DFT results

HSE06 on r2SCAN geometries gives F-43m SiGe with [Zn_Si] = 1.5×10²¹ cm⁻³ (6.25% of Si sites) (ordered alloy, neutral dopants in a periodic supercell, undoped r2SCAN lattice parameters, without SOC) (remark: not checked against measurements) a L-valley offset from the conduction band edge in the undoped material of 0.426 eV and a doping-induced shift of the L valley relative to the conduction band edge of 0.049 eV.
r2SCAN on HSE06 geometries predicts that an Al dopant on a Hf site next to a La dopant on a Hf site in ordered Hf₀.₅Zr₀.₅O₂ in Pc (polar orthorhombic phase, Hf and Zr in alternate (001) planes, charge -1, spin 1/2, about C1 symmetry, nucleus: Hf with 7 O at 2.08 to 2.20 Å, 3.55 Å from the atom with the most spin) (remark: this charge is never the stable one) has a spin-up minus spin-down electron count in the atom's Voronoi cell of -0.002 electrons.
PBEsol ΔSCF on r2SCAN+rVV10 geometries predicts that a C atom (in C5H5; bonded to H and 2 C; C-C 1.41 to 1.45 Å; one of 2 alike) of the adsorbed product of the step MgCp2 → Mg(C5H5)* + C5H5* on bare Ge(100) slab with p(2×2) dimer buckling (areal coverage of 0.78 per square nanometer) (remark: its lab check passed, but had no case like this; the product may have lower forms) has a binding energy Eb of the carbon 1s level with respect to the vacuum level of the surface without adsorbates (calibrated to one measured line) of 289.32 eV.
HISS predicts that a Fe dopant on an Al site in rhombohedral lanthanum aluminate in R3̄c (spin state with total moment 5 μB for defect charge 0 and 4 μB for defect charge -1) (remark: such values missed their lab check) has an emission linewidth at 0 K for electron capture by the 0 charge state of 0.56 eV and an emission linewidth at 0 K for hole capture by the -1 charge state of 0.56 eV.
DFT-r2SCAN gives a Zn atom (bonded to 4 O; 3.04 Å from the defect) at an O vacancy (charge +2; the missing O was bonded to 1 In and 3 Zn; nearest metals Zn at 2.2 Å, Zn at 2.2 Å, Zn at 2.3 Å, In at 2.4 Å and Zn at 3.0 Å) in amorphous In-Ga-Zn oxide (In:Ga:Zn = 1:3:6) (remark: such values missed their lab check; a learned potential made the glass; includes a lasting rearrangement of the glass; the sign means little, as η is near 1) a nuclear quadrupole coupling constant C_Q of ⁶⁷Zn of 20.0 MHz and a quadrupolar asymmetry parameter ηQ of 0.94.
HSE06-D3(BJ)//r2SCAN+rVV10 gives the reaction Zn* + 2 F* + 2 SiCl4(g) → Zn vacancy + ZnCl2(g) + 2 SiFCl3(g) at a top Zn atom (originally bonded to 5 F) on (101) ZnF₂ surface (1.32 nm² supercell) (remark: r2SCAN+rVV10 missed its lab check on which materials etch) an overall reaction energy, normalised to the number of atoms removed of 1.17 eV.
PBEsol on HSE06 geometries predicts that La on Hf's site next to interstitial Cu in monoclinic HfO2 in P21/c (charge -1, spin 1/2, about C1 symmetry, nucleus: Hf with 7 O at 2.10 to 2.26 Å and 1 Cu at 2.69 Å, 2.69 Å from the atom with the most spin) (remark: this charge is never the stable one) has a spin-up minus spin-down electron count in the atom's Voronoi cell of 0.087 electrons.
ωB97X-D3(BJ) gives the ligand redistribution CoCl₂(g) + SiH₂Cl₂(g) → CoHCl(g) + SiHCl₃(g) a first reactant's reacting Co–Cl bond length of 2.09 Å, a Mayer bond order of the reacting Co-Cl bond in the first reactant of 1.13, a Hirshfeld charge of Co in the first reactant of 0.44 e, a length of the silicon–hydrogen bond that reacts in the second reactant of 1.47 Å, a Mayer bond order (MBO) of the reactive Si–H bond in the second reactant of 0.94 and a Hirshfeld charge of the silicon atom in the second reactant of 0.35 e.